First-principles data

BaBPF10 (P-62m) (+1% (0001) biaxial strain) was studied in PET-OMAD-S (machine-learned potential), where its ΔE vs. the undeformed cell equals 0.283 meV per atom and its mean in-plane stress σ_∥ (positive = tensile) equals 0.291 GPa.

Ge3Si3N8 (Cc) (+1% (001) biaxial strain) was studied in GLLB-SC (remark: doubtful), where its hole effective mass (harmonic mean over directions) equals 1.409 m_e.

LiPSe2 (Cc) was studied in PET-MAD-S 1.6 (machine-learned potential), where its Debye temperature derived from elastic moduli equals 238.4 K.

Ho2NiB6P4 (Pbam) was studied in DFT-PBE, where its volume per atom equals 14.2 Å³/atom.

Within PET-MAD-S 1.6 (machine-learned potential), Cd2SnSe2Te (Imm2) is found to have a heat of formation of -0.49 eV per atom.

Ga2Al3Sb4As (R3m) was studied in MACE-MPA-0 (machine-learned potential), where its elastic stiffness constant C44 equals 23.00 GPa.

Within DFT-PBE, potassium silver tantalum sulfide (KAg2TaS4) (I-42m) is found to have a theoretical E_g of 1.26 eV.

Within DFT-PBE, a sheet of hafnium titanium sulfide (Hf2TiS6) (+1.5% equibiaxial in-plane strain) is found to have a ΔE vs. the undeformed cell of 4.962 meV per atom and an average in-plane stress σ_2D (+ tensile, − compressive) of 1.399 N/m.